Calculated properties

[transition-state theory on r2SCAN+rVV10] pristine TiN(100), reaction MoO2Br2 → MoO2Br* + Br* at a full inhibitor layer of acetylacetone (enol) (bound by Hacac → C5H7O2* + ½ H2; 3.4 per nm²), A = 1.78 nm², P = 10 Pa (remark: not checked against measurements; from a constrained structure, not a true saddle; its electronic state is in doubt; with estimated vibrations): log10 of the back-reaction rate constant in s⁻¹ at 400 °C = 7.9
[transition-state theory on optB88-vdW//r2SCAN+rVV10] a-HfO2 slab with 6.7 surface OH per nm², reaction O-H* + HfCp(NMe2)3 → O-Hf(C5H5)(NMe2)2* + HNMe2 (HfCp(NMe2)3 = (cyclopentadienyl)tris(dimethylamido)hafnium) at a full inhibitor layer of methanethiol (bound by MeSH + OH* → CH3S* + H2O; 3.3 per nm²), less one molecule per cell,, A = 1.19 nm², P = 10 Pa (remark: not checked against measurements; a spectator ligand has slipped on or left its metal; one patch of a glass that a learned potential made; with estimated vibrations): log10 of the back-reaction rate constant in s⁻¹ at 250 °C = 10.8
[transition-state theory on r2SCAN+rVV10] clean Ru(0001), reaction Hf(NO3)4 → HfN4O12* (with its ring open) at a full inhibitor layer of butanethiol (bound by BuSH → C4H9S* + ½ H2; 5.7 per nm²), less one molecule per cell,, A = 1.57 nm², P = 10 Pa (remark: not checked against measurements; from a constrained structure, not a true saddle; the inhibitors move aside, over an unknown barrier; the top may be a constrained point on the way into the layer; with estimated vibrations): log10 of the back-reaction rate constant in s⁻¹ at 250 °C = -0.2, log10 of the probability of reaction per gas-surface collision at 250 °C = 0.0
[transition-state theory on optB88-vdW//r2SCAN+rVV10] clean W(110), reaction Ru(PhEt)(Et-chd) → C16H21Ru* + H* (by C-H scission; Ru(PhEt)(Et-chd) = (1-ethyl-1,4-cyclohexadiene)(ethylbenzene)ruthenium), A = 1.13 nm², P = 10 Pa (remark: r2SCAN+rVV10 missed its lab check on sticking probabilities; crowded by its periodic images): log10 of the back-reaction rate constant in s⁻¹ at 250 °C = 6.6, log10 of the probability of reaction per gas-surface collision at 250 °C = 0.0
[transition-state theory on rev-vdW-DF2//r2SCAN+rVV10] clean Mo(110), reaction [CH3O3S]* + MoCl5 → Cl* + [CH3O3S]MoCl4* at a full inhibitor layer of methanesulfonic acid (bound by MeSO3H → CH3SO3* + ½ H2; 5.9 per nm²), less one molecule per cell,, A = 1.54 nm², P = 10 Pa (remark: not checked against measurements; each molecule is taken to wait as the bound ion; from a constrained structure, not a true saddle; the reference layer relaxed to a lower form; the top may be a constrained point on the way into the layer; with estimated vibrations): log10 of the back-reaction rate constant in s⁻¹ at 400 °C = 6.9
[transition-state theory on HSE06-D3(BJ)//r2SCAN+rVV10] bare amorphous Al2O3 substrate, reaction MoOCl4 → MoOCl3* + Cl*, A = 1.11 nm², P = 10 Pa (remark: r2SCAN+rVV10 missed its lab check on sticking probabilities; one patch of a glass that a learned potential made): log10 of the back-reaction rate constant in s⁻¹ at 250 °C = -6.5, log10 of the probability of reaction per gas-surface collision at 250 °C = 0.0
[transition-state theory on r2SCAN+rVV10] amorphous Si3N4 with 4.3 NH2 and 4.3 NH per nm², reaction N-H* + Hf(MeCp)2Me2 → N-Hf(MeCp)2Me* + CH4 (Hf(MeCp)2Me2 = dimethylbis(methylcyclopentadienyl)hafnium) at a full inhibitor layer of acetylacetone (enol) (bound by Hacac + NH2* → C5H7O2* + NH3; 3.4 per nm²), less one molecule per cell,, 1.16 nm² cell, gas at 10 Pa (remark: not checked against measurements; a spectator ligand has slipped on or left its metal; its edge-sharing tetrahedra may be unusually reactive; one patch of a glass that a learned potential made; the slab has a lower form; with estimated vibrations): log10 of the back-reaction rate constant in s⁻¹ at 250 °C = 5.8
[transition-state theory on rev-vdW-DF2//r2SCAN+rVV10] a-SiO2 slab with 4.1 surface OH per nm², reaction O-H* + Ru(acac)2(CO)2 → O-Ru(acac)(CO)2* + Hacac (Ru(acac)2(CO)2 = bis(acetylacetonato)dicarbonylruthenium) at a full inhibitor layer of (dimethylamino)trimethylsilane (bound by SiMe3(NMe2) + H* → SiC3H9* + C2H7N; 2.8 per nm²), less one molecule per cell,, A = 1.45 nm², P = 10 Pa (remark: not checked against measurements; from a constrained structure, not a true saddle; one patch of a glass that a learned potential made; the slab has a lower form; the top may be a constrained point on the way into the layer; with estimated vibrations): log10 of the back-reaction rate constant in s⁻¹ at 250 °C = 6.0, log10 of the probability of reaction per gas-surface collision at 250 °C = -18.2